Q: What does HSE06 on r²SCAN geometries give for a Zn atom (bonded to 4 O; 3.98 Å from the defect) at interstitial H (charge +1; as a hydroxyl; nearest metals Zn at 2.3 Å, Zn at 2.6 Å, Zn at 2.6 Å, Zn at 2.7 Å and Ga at 2.8 Å) in InGaZnO4 (amorphous) (remark: such values missed their lab check; a learned potential made the glass)?
A: The quadrupole coupling C_Q of ⁶⁷Zn is 15.9 MHz.